First-principles data

## Pd6AgAu5 in P2/m, No. 10
r²SCAN results
volume-specific absorption cross-section σ_abs/V of a small sphere in H₂O (400–700 nm): 20 μm²/μm³
volume-specific absorption cross-section σ_abs/V of a small sphere in H₂O (700–1350 nm): 5.3 μm²/μm³

## Ba6EuCl2F12 in P-6, No. 174
HSE results
theoretical min. direct gap: 3.36 eV